DFT results

Compound  Case  Functional  Remark  Interatomic distance between bonded F and W atoms [Å]  Perpendicular height above the outermost heavy atom of the adsorbate-free substrate [Å]
β-Si3N4(10-10) with 4.5 NH2 and 4.5 NH per nm²  F atom (bonded to W; one of 6 alike) of intact adsorbed WF6, coverage 0.76 per nm²  r2SCAN+rVV10  a bond of the surface opens  1.88  2.2